wurtzite Al0.75Sc0.25N with Be on 18.8% of the cation sites and compensating vacancies on 6.25% of the N sites, stress-free, one quasi-random Al27Sc12Be9N45 cell, lowest unconstrained path found for polarization reversal in 48 formula units | r2SCAN+rVV10 (remark: not checked against measurements) | polarization switching barrier: 36.9 meV per formula unit
reaction Sc(N(CH3)2)3(g) + 3 Al(CH3)3(g) + 3 H2(g) → Al3Sc(s) + 3 HCN(g) + 12 CH4(g) | ωB97M-V with measured sublimation enthalpies and rev-vdW-DF2's formation energy of the solid (remark: this method missed its lab check) | reaction enthalpy ΔH at T = 298 K: -3.35 eV
polar AbA BcB configuration of parallel bilayer WS2, -2% in-plane biaxial strain, sites labeled bottom to top, uppercase for anions and lowercase for cations | optB86b-vdW (remark: not checked against measurements; sensitive to the choice of valence shells) | interlayer separation measured between the facing planes of atoms: 3.097 angstrom
α-Al2O3 (R-3c), C on O's site next to N on O's site, charge -1, atom: C with 1 N at 1.85 Å and 4 Al at 1.90 to 2.08 Å, part of the defect | r2SCAN | ground-state Bader charge of C: -1.94 e
monoclinic HfO2 (P21/c), interstitial Mo, net spin 1 μB at charge -1 and 0 μB at charge -2 | HSE06 (remark: the host also self-traps holes; such energies were too low in their lab check) | vertical transition energy for radiative hole capture, initial charge state -2: 4.38 eV
amorphous indium gallium oxide with an atomic In:Ga ratio of 3:1, In atom (bonded to 5 O and 1 H; to 5 O without the defect; 2.09 Å from the defect) at an O vacancy holding one H (charge +1; as H on metal; the missing O was bonded to 4 In; nearest metals In at 2.1 Å, In at 2.2 Å, In at 2.3 Å, In at 3.0 Å and Ga at 3.3 Å) | HSE06 on r2SCAN geometries (remark: such values missed their lab check, which had only other elements; a learned potential made the glass) | QCC C_Q for In-115: 106 MHz
cubic Cu (Fm-3m), brittle cleavage along a (111) sheet of Mn solutes occupying Cu lattice sites, 1 Mn per 4 primitive in-plane unit cells (planar density 4.52 × 10¹⁴ cm⁻²), electrically neutral cell, fracture plane between layers initially 2.06 Å apart | r2SCAN (remark: this method missed its lab check) | relaxed ΔW_sep per Mn atom (bulk-to-surface E_seg, negative if embrittling): -0.21 eV | relative change in relaxed work of separation with respect to the pure crystal: -4.8 %
gas-phase reaction SeCl2 → SeCl + Cl | PBE0-D3(BJ) | bond dissociation enthalpy (BDE) at 298 K: 247.7 kJ/mol | ΔS(298 K, 1 bar) for the reaction: 116 J/(mol K)
bare Ru(0001), ordered monolayer of the carboxylic acid C13H26O2 (R-COOH → RCOO* + ½ H2, R = dodecyl), 4.54 molecules per nm², 2 per cell | rev-vdW-DF2 (remark: this kind of calculation missed its lab check) | coating thickness t (highest atom of the surface before coating to highest atom of the monolayer, H ignored): 14.9 angstrom
amorphous gallium zinc oxide with an atomic Ga:Zn ratio of 5:1, O atom (bonded to 2 Ga and 1 Zn; 3.76 Å from the defect) at an O vacancy holding one H (charge -1; as H on metal; the missing O was bonded to 3 Ga; nearest metals Ga at 1.5 Å, Ga at 1.7 Å, Ga at 1.9 Å, Ga at 3.3 Å and Ga at 3.5 Å) | r2SCAN (remark: such values missed their lab check; a learned potential made the glass; metals trap two of the electrons, and in HSE06 such forms are almost never as stable as charge +1) | ¹⁷O quadrupole coupling constant (C_Q): 5.13 MHz | asymmetry parameter η of the electric field gradient tensor: 0.20
BuPO3H2 adsorbed on Si(100)-(2×1), with one H on each dimer atom, intact molecule, surface coverage 0.42 nm^-2 | rev-vdW-DF2//r2SCAN+rVV10 (remark: not checked against measurements) | adsorption energy (negative if bound): -0.65 eV
gaseous WS⁻, quartet, anion of: tungsten monosulfide | r2SCAN-D4//ωB97X-D3(BJ) (remark: a ground state's spin is unsure) | electronic energy difference (sextet minus quartet): -0.14 eV
amorphous multicomponent oxide with In, Ga and Zn cations in a mole ratio of 2:1:2, O atom (bonded to 2 In and 1 Ga; 3.20 Å from the defect) at interstitial H (charge -1; as a hydroxyl; nearest metals Zn at 2.6 Å, In at 2.7 Å, In at 2.7 Å, In at 2.8 Å and Zn at 3.0 Å) | HSE06 on r2SCAN geometries (remark: such values missed their lab check; a learned potential made the glass; metals trap two of the electrons, and in HSE06 such forms are almost never as stable as charge +1; includes a lasting rearrangement of the glass) | ¹⁷O quadrupole coupling constant (C_Q): 5.57 MHz
defect of charge +2 consisting of holes self-trapped as a peroxide in non-crystalline In2O3, localized within a few Å of a VBM O site, initial d(O–In) = 2.05, 2.07, 2.08 Å, E_F = E_CBM, vs. the pristine film | HISS (remark: a learned potential made the glass; not checked against measurements, and a related check on crystals missed; one site in one model; includes a lasting rearrangement of the glass) | defect formation energy, q = +2: 3.26 eV
gas-phase ion-pair formation e⁻ + CH2NHMe → CH2=NH⁺ + CH3⁻ + e⁻, parent molecule: methylaminomethyl radical | r2SCAN-D4//ωB97X-D3(BJ) (remark: not checked against measurements) | thermochemical threshold E_th(0 K): 10.64 eV
C15 Al2Sc (Fd-3m) | LAK (remark: not checked against measurements) | ρλ at constant λ: 13.8 ×10⁻¹⁶ Ω m²
SiClN(CH3)2* decomposition to SiN(CH3)2* + Cl* on the Si termination of C49-TiSi2(021) in the a < c < b cell setting | RPBE//rev-vdW-DF2 | energy barrier for the surface reaction from the adsorbed initial state: 0.58 eV
pristine Cu2O(111), etch step HCl(g) → Cl (on 1 Cu) + H (on 1 O) (HCl splitting its H-Cl bond, starting over Cu and O), periodic slab with a lateral area of 1.24 nm² | HSE06-D3(BJ)//r2SCAN+rVV10 (remark: not checked against measurements; the surface is metastable, as it has a lower form) | energy of reaction (infinitely separated reactants to product): -1.97 eV
Al0.67Sc0.33N in the flat-layer P6_3/mmc-type hexagonal structure (planarity imposed), with Mg on 2.08% and Hf on 2.08% of cation sites, unstressed, disorder represented by a single Al30Sc16HfMgN48 quasirandom cell | r2SCAN+rVV10 | average Bader charge of Al: 2.51 e | average Bader charge of Sc: 1.88 e | average Bader charge of Mg: 1.70 e | average Bader charge of Hf: 2.36 e | average Bader charge of N: -2.28 e
InGaZnO4 (amorphous, low density, 4.75 g/cm³), In atom (neighbours O at 2.09, 2.10, 2.11, 2.12 and 2.15 Å; nearest metal Zn at 2.97 Å; 4.78 Å from the defect) at an O vacancy (charge +1; the missing O was bonded to 1 In and 2 Zn; nearest metals In at 1.9 Å, Zn at 2.4 Å, Zn at 2.7 Å, Ga at 3.2 Å and Ga at 3.4 Å) | LAK on r2SCAN geometries (remark: a learned potential made the glass; this form is never the stable one in HSE06) | s-projected atomic spin population (PAW sphere): 0.005 electrons | p-projected spin density integrated over the atomic PAW sphere: 0.000 electrons | on-site d spin population (PAW sphere): 0.000 electrons
the reaction SiCH3* + H* → CH4* + Si* on Si-terminated hexagonal MoSi2(10-11) | harmonic transition-state theory on RPBE//rev-vdW-DF2 | log₁₀(k_1/s⁻¹), forward step, per site with θ = 1 for each adsorbed reactant, T = 200 °C: -8.6 | log₁₀(k_1/s⁻¹), forward step, per site with θ = 1 for each adsorbed reactant, T = 300 °C: -4.8 | log₁₀(k_1/s⁻¹), forward step, per site with θ = 1 for each adsorbed reactant, T = 400 °C: -2.1 | base-10 logarithm of the per-site reverse rate constant in s⁻¹ at 300 °C and unit coverages: -4.8
gaseous HOCH2CH2OH, name: ethylene glycol | ωB97M-V//ωB97X-D3(BJ) | VIE: 10.51 eV | AIE: 9.51 eV
RhH(CO)4/Rh(111) adsorption system | optB88-vdW//rev-vdW-DF2 (remark: the same calculation in rev-vdW-DF2 missed its lab check on binding energies; a bond is so stretched that an adsorbate may be little more than its pieces; some starts fell apart, so it may be short-lived) | Gibbs adsorption energy within the harmonic approximation at 200 °C and 10 Pa: -2.24 eV | Gibbs adsorption energy within the harmonic approximation at 300 °C and 10 Pa: -1.95 eV | Gibbs adsorption energy within the harmonic approximation at 400 °C and 10 Pa: -1.66 eV
gas-phase reaction CH3C(NH)NH2 → NH2CNH + CH3 | CCSD(T)//PBE0-D3(BJ) (remark: not checked against measurements) | enthalpy of reaction at 298 K: 377.9 kJ/mol